First-principles data

compound, system, method, remark, lower limit of log10 of the uptake rate on Ru(0001) over that on SiOCH (150 °C), upper limit of log10 of the uptake rate on Ru(0001) over that on SiOCH (150 °C)
"bare Ru(0001) versus methylated amorphous SiO2 (a model of SiOCH), with 2.8 Si-CH3 and 1.4 OH per nm²", "initial uptake of bis(ethylcyclopentadienyl)ruthenium after the inhibitor bis(dimethylamino)dimethylsilane (100 Pa; a layer with a one-molecule gap in each cell wherever it stays, which leaves SiOCH with none), precursor at 10 Pa", transition-state theory on optB88-vdW//r²SCAN+rVV10 (no better than guessing on published processes), "r2SCAN+rVV10 missed its lab check on sticking probabilities; first steps on ideal surfaces, not a film's selectivity; one patch of a glass that a learned potential made; the limits are for a further step that takes 1 s or no time; the slab may have a lower form; this approach missed its lab check on selectivity; uptake on Ru(0001) may be too high; uptake on SiOCH may be too high", 14.4, 18.1